Simulation summary

| Compound | Space group | System | Theory | Remark | Result |
|---|---|---|---|---|---|
| Cu3Ga2(SeO3)6 | P2_1/c, No. 14 | (1 0 1) slab | RPBE | relaxed again to a c axis 13% longer than its try's | RPBE adsorption energy of H -1.25 eV |
| RbCuTe3 | P2_1/c, No. 14 | - | r2SCAN+rVV10 | - | B0 19 GPa |